1. Y4Co4InGa (C2): DFT-r2SCAN incompressibility 80 GPa
2. Zr₄SnC₂Sb (P6̄m2), (112̄0) surface plane, 5.1 Å thick layer: DFT (LDA) (remark: doubtful) N(E) within ~0.2 eV of E_F 0.634 states/eV per atom
3. Fr₂Se (Fm3̄m), (110) surface plane, 8.9 Å thick layer: DFT-PBEsol ionization potential 3.12 eV
4. Sc₄BBi₂ (I4/mmm), (001) surface plane, 22.4 Å thick layer: DFT-PBEsol work function 3.05 eV
5. CsAcTe2 (R-3m), (11-20) surface, 4.8 Å film: DFT-HSE06 computed direct band gap 3.052 eV
6. ordered Na₀.₅Li₀.₅B₆C (Pm): HSE12s electron effective mass m* 0.31 mₑ
7. indium(I) selenide (P3̄m1), (101̄0) surface plane, 10.5 Å thick layer: DFT-r2SCAN surface energy σ 0.23 J m⁻²
8. Rh8Sn (I4/mmm), (001) surface, 5.8 Å film: DFT-HSE06 work function 4.91 eV
9. YAgTeSe (P2/m): MACE-MPA-0 (machine-learned potential) enthalpy of mixing ΔH_mix from the P3̄m1 end members YAgSe₂ and YAgTe₂ 6.503 meV per atom
10. La₂IrPt₃Ga₄ (P4̄m2), neutral La vacancy (VLa), 30-atom host supercell, chemical potentials taken from the elemental phases: BEEF-vdW (remark: doubtful: it includes the strain energy of another functional's geometry) E_form 3.79 eV
11. HfNbTi2C4 (Cm), (010) surface, 4.7 Å film: r2SCAN+D3(BJ)-ATM work function 3.86 eV
12. Nb₂WCo₉ (R3m): DFT-r2SCAN a-axis length 5.087 Å, unit cell dimension c 18.49 Å
13. Si₈CGe₇ (Cm): DFT-PBEsol N(E) within ~0.4 eV of E_F 0.093 states/eV per atom
14. BeSnSb₂ (I4̄2d), (110) surface plane, 19.2 Å thick layer: v2-sregTM ionization potential 4.63 eV
15. Zn₆S₅Se (C222), neutral Zn self-interstitial (Znᵢ), 24-atom host supercell, chemical potentials taken from the elemental phases: PET-OMAD-S+D3(BJ) (machine-learned potential) E_form 3.47 eV
16. Ir₂RhCo₃ (P3m1), (112̄0) surface plane, 3.9 Å thick layer: DFT-r2SCAN N(E) within ~0.2 eV of E_F 0.997 states/eV per atom, spin polarization P close to the Fermi level -24.59 %, maximum site-projected spin moment 2.166 μ_B